Calculated properties

Formula; System; Theory; Remark; Effective coordination number averaged over Mg sites; Average Mg bond length [Å]; Average Bader charge of Mg [e]; min. V_O–Mg spacing [Å]; Mean bond-vector change far from the dopant atoms [Å]
free-standing (100) slab of polar orthorhombic (Pca21) HfO2 with 6 cation layers; polarization along c, 1×2 supercell of 51 Å², unpassivated, 1 Mg on Hf sites plus 1 V_O, dopants in the central layers; r2SCAN+rVV10; "not checked against measurements; the doped film is only metastable"; 4.9; 2.050; 1.70; 2.36; 0.09
a free-standing (001) film of 6 cation layers cut from monoclinic (P21/c) ZrO2; 2×1 cell, bare, doped with 1 Mg for Zr and 1 O vacancy per 54 Å² cell, dopants in the second cation layer; r2SCAN+rVV10; not checked against measurements; 4.8; 2.009; 1.68; 2.97; 0.03